gaseous Hf(NMe2)3(NEtMe), name: tris(dimethylamido)(ethylmethylamido)hafnium; ωB97M-V without VV10//ωB97X-D3(BJ); electric dipole moment 0.39 D
gaseous CdCl2; PBE0-D3(BJ); molecular dipole moment 0.00 D; HOMO energy level -8.92 eV; computed HOMO-LUMO energy gap 6.73 eV; zero-point vibrational energy (ZPVE) 5.6 kJ/mol; standard molar entropy S°_m(298 K) 282 J/(mol K); harmonic frequency of the strongest IR band 426 cm-1